Calculated properties

the study of a defect in DD-RSH-CAM (with r²SCAN+rVV10's lattice and size correction) predicts that O vacancy in HfSiO4 in I41/amd has an anion vacancy's donor level below the conduction-band bottom, by DD-RSH-CAM of 4.71 eV, a defect's acceptor level by DD-RSH-CAM, above the valence-band top of 7.44 eV and a defect's deepest level by DD-RSH-CAM, from the nearer band edge of 4.23 eV.
the study of a defect in DD-RSH-CAM (with r²SCAN's lattice and size correction) predicts that a nitrogen monovacancy in ZnAl₂SiN₄ in Pmc2₁, #26 has an anion vacancy's donor level below the conduction-band bottom, by DD-RSH-CAM of 1.32 eV, a defect's acceptor level by DD-RSH-CAM, above the valence-band top of 4.92 eV and a defect's deepest level by DD-RSH-CAM, from the nearer band edge of 1.32 eV.
the study of a defect in DD-RSH-CAM (with r²SCAN+rVV10's lattice and size correction) predicts that a nitrogen monovacancy in Ca₂Mg(CN₂)₃ in R3̄c, #167 has an anion vacancy's donor level below the conduction-band bottom, by DD-RSH-CAM of 1.57 eV, a defect's acceptor level by DD-RSH-CAM, above the valence-band top of 5.54 eV and a defect's deepest level by DD-RSH-CAM, from the nearer band edge of 1.57 eV.